formula; symmetry; system; method; result; measured
Ba2Cu3F12Tl2; #201; -; r²SCAN; total magnetic moment per atom 0.16 μB per atom; -
Ti3Mo2Ru2; R-3m; (10-10) surface; r²SCAN; work function 3.78 eV; -
LuO4Pa; #59; -; r²SCAN; bulk elastic modulus 210 GPa; -
BaIn6Ir; #123; -; r²SCAN; total magnetic moment per atom 0.00 μB per atom; -
AsCa2Cd2Ge2LaO12; #73; -; r²SCAN; "shear modulus 46 GPa; E-modulus 123 GPa"; -
La3N8Ta3; #7; -; r²SCAN; calculated minimum vertical gap between the valence and conduction bands 0.14 eV; -
SbSe5W3; #8; -; r2SCAN+rVV10; "Wulff-averaged surface energy 0.53 J m⁻²; largest {hkl} Wulff area fraction 55 %; Wulff shape flatness 3.35; elongation of the Wulff shape 1.13; sphericity of the Wulff shape 0.71; ΔEf (5 nm particle) -0.255 eV per atom"; -
MgN4Zr3; #221; face: (1 1 1), rich: N; r²SCAN; "(111) surface energy γ for the lowest-energy termination at the nitrogen-rich limit 2.06 J m⁻²; WF of the (111) termination with the lowest surface energy at the N-rich chemical potential limit 3.58 eV"; -
anatase HfO2; I41/amd; -; r²SCAN; bulk elastic modulus 195 GPa; HfO2 (PbCl2 type, Pnma): bulk modulus 340 GPa
Ca2ClF2KN2Sr2; #160; -; r²SCAN; bulk elastic modulus 56 GPa; -
Ca2Ge3O8; #12; -; r²SCAN; "shear modulus 64 GPa; E-modulus 168 GPa"; -
ClSeTa; #157; -; vdW-DF-cx; "calculated density 7.61 g/cc; energy above the convex hull of competing phases 103 meV atom⁻¹"; -
O2Si; #139; -; r²SCAN; formation energy per atom -3.00 eV per atom; O2Si (quartz, P3121): formation enthalpy -217.5 kcal/mol (298 K)
TiSn27O42; R3; -; rev-vdW-DF2; average volume per atom 17.3 Å³ per atom; -
AgCd3Te4; #121; -; r2SCAN+rVV10; bulk elastic modulus 43 GPa; -
La; #191; -; r2SCAN+rVV10; bulk elastic modulus 27 GPa; La (P63/mmc): bulk modulus 24.3 GPa (298 K, isothermal)